Calculated properties

Formula & Space group & Method & Hole eff. mass (directional harmonic avg.) [m_e] & Isotropic shear modulus μ (Hill approximation) [GPa] & Aggregate Young's modulus Y (VRH) [GPa] & ν_VRH \\
\hline
MgZnBr4 & P2/m & PBE+D3(BJ) & 1.125 & 11.46 & 29.24 & 0.276 \\